revTPSS predicts that Ta7Mo [R-3m, #166] has a DOS within ~0.2 eV of E_F of 1.134 states/eV per atom.
HLE17 gives Cs2TlRhF6 [Fm-3m] a theoretical E_gap of 2.65 eV.
HSE06 hybrid DFT gives Sr2MoO5 [I4mm, #107] (remark: doubtful) a harmonic mean of the directional hole effective masses of 3.822 m_e.
r2SCAN meta-GGA predicts that GaB4P5 [R3m, #160] (-1.5% (0001) biaxial strain, out-of-plane dimension fixed) has an average nearest-neighbor distance ⟨d_NN⟩ of 1.984 angstrom, a shortest P nearest-neighbour distance of 1.949 angstrom and a longest P bond length in the first coordination shell of 1.992 angstrom.
r2SCAN meta-GGA gives In2ScPd3 [P4/mmm, #123] an average volume per atom of 17.7 Å³/atom.
LAK predicts that HfV3Cd2C2 [P3m1] (remark: doubtful: the average over energy may be far from the value at the Fermi level itself, and can even change the other way) has a DOS within ~0.2 eV of E_F of 0.578 states/eV per atom.
HSE06+BSE predicts that Na2CdBr4 [Cmmm] (-2.25% uniaxial strain along [001], other dimensions held) has a binding energy of the lowest zero-momentum exciton of 0.774 eV, an optical reflectivity at a wavelength of 589 nm of 11.01 % and a refractive index at a wavelength of 589 nm of 1.993.
HSE06 hybrid DFT gives Pt5InGe [P4/mmm, #123] (ε_biax = +0.75% in the (001) plane) a DOS within ~0.2 eV of E_F of 0.352 states/eV per atom, an energy difference ΔE with respect to the unstrained lattice of 1.586 meV per atom and an avg. in-plane stress (+ = tension) of 2.050 GPa.
HISS predicts that Ta3W3Mo2 [Immm] (-2.4% uniaxial strain along [001]) has a theoretical E_gap of 0.00 eV.
r2SCAN meta-GGA predicts that ordered IrAsTe0.25S0.75 [R3, #146] has a ΔE_f of -0.60 eV per atom.
GFN1-xTB (tight binding) predicts that PtNb2S6 [C2/m, #12] (under 2 GPa) (remark: doubtful: it relaxed to a cell whose proportions differ from the given one's by over 8%) has an average volume per atom of 15.5 Å³/atom.
r2SCAN meta-GGA predicts that SrAuSe2 [C2/m, #12] has a theoretical minimum vertical band gap of 1.014 eV.
r2SCAN meta-GGA gives ordered In0.25Al0.75Sb0.25As0.75 [P1, #1] a ΔE_f of -0.46 eV per atom.
r2SCAN meta-GGA gives Mg3Pd4Ga2 [P-3m1, #164] (ε_biax = -1.2% in the (0001) plane) an average volume per atom of 15.2 Å³/atom.
HSE06 hybrid DFT gives Nb3Au2 [I4/mmm, #139] (ε_biax = +1% in the (001) plane) a DOS within ~0.2 eV of E_F of 0.489 states/eV per atom.
MACE-MPA-0 (machine-learned potential) gives Na2Li2HfS2O2 [C2/m, #12] a shear modulus (VRH average) of 22.46 GPa, a Young's modulus (Voigt–Reuss–Hill average) of 58.07 GPa, a Voigt-Reuss-Hill Poisson ratio ν_VRH of 0.293, a polycrystalline longitudinal elastic wave velocity v_l of 4.346 km/s, a v_t (polycrystal) of 2.352 km/s and an elastic-constant Debye temperature T_D of 315.4 K.